DFT results

[PBEsol] tetragonal SnHfO4 (space group No. 88), under 4 GPa: mean atomic volume = 11.0 Å3/atom